Computed values

[DFT-PBEsol] intermetallic La2NdYPd4 [Cm]: enthalpy of formation = -0.78 eV/atom
[PET-OMAD-S (machine-learned potential)] OsB2 [P63/mmc]: enthalpy of formation = -0.23 eV/atom
[hybrid DFT (HSE06)] In4NP2As [Cm]: enthalpy of formation = -0.12 eV/atom
[RPA@r2SCAN] ZrAl2Si [I-4m2]: enthalpy of formation = -0.45 eV/atom
[PET-OMAD-S (machine-learned potential)] In3Ga2B2P7 [R3m]: enthalpy of formation = -0.02 eV/atom
[DFT (LDA)] Ba3SrN4I2 [P1]: enthalpy of formation = -1.56 eV/atom
[DFT-PBEsol] intermetallic SrAuAg [P-6m2]: enthalpy of formation = -0.48 eV/atom
[DFT (r2SCAN)] intermetallic TaMoIr2 [Cmmm]: enthalpy of formation = -0.48 eV/atom
[PBEsol+D3(BJ)] intermetallic CaLiSn [I4/mmm] (remark: doubtful: it includes the strain energy of another functional's geometry): enthalpy of formation = -0.53 eV/atom
[PET-MAD-S 1.6 (machine-learned potential)] indium gallium aluminum phosphide In3GaAl3P7 [R3m]: enthalpy of formation = -0.52 eV/atom
[DFT-PBEsol] intermetallic BaRhIrSn2 [I-4m2]: enthalpy of formation = -0.51 eV/atom
[DFT-PBEsol] cadmium zinc telluride Cd2Zn3Te5 [I-4m2]: enthalpy of formation = -0.38 eV/atom
[hybrid DFT (HSE06)] HfNb2Au9 [P-3m1] (remark: doubtful: a missing or small moment may come from starting with too little spin, or none): enthalpy of formation = 0.16 eV/atom
[N12] Ba2CaMoO6 [C2/m]: enthalpy of formation = -2.66 eV/atom
[DFT (r2SCAN)] lanthanum nickel platinum silicide La2NiPtSi2 [Pc]: enthalpy of formation = -0.99 eV/atom
[r2SCAN+SOC] intermetallic CaZnGa3 [I-4m2]: enthalpy of formation = -0.44 eV/atom
[RPA@r2SCAN] intermetallic TiNbMg [Imm2]: enthalpy of formation = 0.18 eV/atom
[r2SCAN+D3(BJ)-ATM] Rb2NaZrOF5 [I4mm]: enthalpy of formation = -3.40 eV/atom
[hybrid DFT (HSE06)] intermetallic Al3Sn [Pm-3m] (remark: doubtful: it includes the strain energy of another functional's geometry): enthalpy of formation = 0.19 eV/atom
[hybrid DFT (HSE06)] CdPb2HgSTe3 [Pm]: enthalpy of formation = -0.37 eV/atom
[hybrid DFT (HSE06)] Li2MgSnSe3S [P1]: enthalpy of formation = -1.09 eV/atom
[hybrid DFT (HSE06)] CuAgSb [P4/nmm]: enthalpy of formation = 0.05 eV/atom
[DFT (r2SCAN)] Y7ScO4 [C2]: enthalpy of formation = -2.07 eV/atom
[SevenNet-l3i5 (machine-learned potential)] CaGa2S3Se [P1]: enthalpy of formation = -1.05 eV/atom
[rVV10] silver antimony disulfide [Pnma]: enthalpy of formation = -0.29 eV/atom [measured: AgSbS2 (phase not stated): formation enthalpy = -0.267 eV/atom (298 K, EMF)]
[DFT (r2SCAN)] magnesium aluminum gallium oxide Mg2AlGa3O8 [Cm]: enthalpy of formation = -2.49 eV/atom
[r2SCAN+rVV10] BiSb3S4Te2 [Cm] (remark: doubtful: it includes the strain energy of another functional's geometry): enthalpy of formation = -0.30 eV/atom
[DFT-PBEsol] BaCu2SnS3Se [P1]: enthalpy of formation = -0.79 eV/atom
[MACE-MPA-0 (machine-learned potential)] In4AuSb5 [Imm2]: enthalpy of formation = -0.07 eV/atom
[DFT (LDA)] indium aluminum antimonide InAl5Sb6 [P3m1] (remark: doubtful: it includes the strain energy of another functional's geometry): enthalpy of formation = -0.11 eV/atom
[hybrid DFT (HSE06)] titanium molybdenum aluminum carbide Ti5MoAl2C4 [P3m1]: enthalpy of formation = -0.85 eV/atom
[r2SCAN+rVV10] SrCa2As2P [Amm2]: enthalpy of formation = -1.28 eV/atom